Computed values

1. ZrGaGe2(021) slab (Cmcm, orthorhombic): DFT-r2SCAN surface energy per unit area 1.08 J m⁻²